| compound | case | method | remark | Ce contribution to the conduction band minimum [%] | conduction band edge spin splitting (minority minus majority) [eV] |
|---|---|---|---|---|---|
| MgZnO2 (Pmc21) with Ce on 12.5% of the Mg sites (2.6×10²¹ cm⁻³) | ordered alloy, periodic array of neutral dopants, at the undoped r2SCAN lattice, no spin-orbit coupling | LAK on r2SCAN geometries | not checked against measurements | 5.5 | 0.045 |